Calculated properties

DFT-HSE06 gives carbon in an interstitial position in cubic GaAs (charge state 0, 2 unpaired spins) (remark: its small supercell probably lowers the symmetry; from a small supercell, whose images affect the defect strongly; rough, as an atom is too loosely held to be harmonic) a C self-force constant along the softest principal axis of 2.8 eV/Å², an on-site force constant of C along the intermediate principal axis of 21.6 eV/Å² and an on-site force constant of C along the stiffest direction of 24.5 eV/Å².